Crystal	Space group	System	Theory	Mean outward shift of the defect site's first shell of neighbours [Å]	Largest shift of a host atom [Å]
ordered Ga0.5In0.5Sb	P3m1	neutral Sb-on-In antisite (Sb_{In}), 36 atoms/cell	PBE	0.114	0.166
ordered Si0.5Ge0.4Sn0.1	Imm2	neutral Si-on-Sn antisite (Si_{Sn}), 50 atoms/cell	r2SCAN	-0.177	0.180
Ru-Cu-Al compound RuCuAl4	I422	neutral Cu monovacancy (V_{Cu}), 24 atoms/cell	r2SCAN	-0.025	0.075
MgZnO2	R-3m	neutral Zn-on-Mg antisite, under +2.4% of biaxial strain in the (0001) plane ({111} on the underlying cubic axes), 28-atom cell	PBEsol	0.021	0.021
LiGaSe2	R3m	neutral Se vacancy (next to 1 Ga and 3 Li), 28-atom cell	PBE	-0.043	0.542
Y2Sc2AlN5 (yttrium scandium aluminum nitride)	Cm	neutral N monovacancy (V_{N}) (next to 2 Al, 3 Sc and 1 Y), 30 atoms/cell	PBE	0.095	0.139
GeSi2C2Sn	P3m1	neutral Sn-on-C antisite (next to 3 Si and 1 Sn), 24-atom cell	PBEsol	0.358	0.380
ordered In0.75Al0.25As	R3m	neutral As-on-In antisite (As_{In}) (site 3 of 3), 32 atoms/cell	PBEsol	-0.014	0.020
InFeO3 (indium iron oxide)	P63/mmc	neutral Fe monovacancy (V_{Fe}), 30 atoms/cell	PBEsol	0.289	0.403
Na2ZnTaO4 (sodium zinc tantalum oxide)	P-6m2	neutral Ta monovacancy (V_{Ta}), 32 atoms/cell	r2SCAN	0.674	1.399
Mg2CdZnO4	P4/mmm	neutral Cd-on-Mg antisite, 32-atom cell	PBEsol	0.120	0.128
ordered GaSe0.5S0.5	P-6m2	neutral S monovacancy (V_{S}), 32 atoms/cell	PBE+D3(BJ)	-0.153	0.154
Ti3Ta3Al2C4	P3m1	neutral C vacancy (site 2 of 4), 48-atom cell	r2SCAN	0.053	0.060
ordered Sn0.2Ge0.4Si0.4	Cm	neutral Si-on-Ge antisite (Si_{Ge}) (next to 3 Si and 1 Sn), 30 atoms/cell	PBEsol	-0.040	0.041
W2MoSi6 (tungsten molybdenum silicide)	C2/m	neutral Si monovacancy (V_{Si}) (next to 5 Si and 5 W), 27 atoms/cell	r2SCAN	-0.016	0.107
W-Pt-Al compound WPt6Al6	Cm	neutral Al monovacancy (V_{Al}) (site 1 of 4), 26 atoms/cell	PBEsol	-0.078	0.198
Ti-Ta-Ru compound TiTaRu2	P4/mmm	neutral Ta-on-Ru antisite (Ta_{Ru}), 32 atoms/cell	PBE	0.018	0.045
InGa5Sc2N8 (indium gallium scandium nitride)	P-42m	neutral Sc-on-Ga antisite (Sc_{Ga}) (site 2 of 2), 32 atoms/cell	PBEsol	0.094	0.094
Ga2AlAs3	Cm	neutral As-on-Ga antisite, 30-atom cell	PBE	0.113	0.123
Sr2NbTiO6 (strontium niobium titanium oxide)	P4/mmm	neutral O monovacancy (V_{O}) (next to 2 Ti), 30 atoms/cell	r2SCAN	0.045	0.112
Rb3K3Au2O2	P-4m2	neutral K vacancy (site 1 of 2), 30-atom cell	PBE	0.308	0.592
Sr-Ag compound SrAg2	Imma	neutral Sr monovacancy (V_{Sr}), 24 atoms/cell	r2SCAN	-0.029	0.130
Ru-Ga compound Ru3Ga	P63/mmc	neutral Ru-on-Ga antisite (Ru_{Ga}), 24 atoms/cell	PBEsol	-0.017	0.058
ordered In0.25Ga0.75S	P3m1	neutral Ga monovacancy (V_{Ga}) (site 2 of 3), 32 atoms/cell	PBE+D3(BJ)	0.059	0.999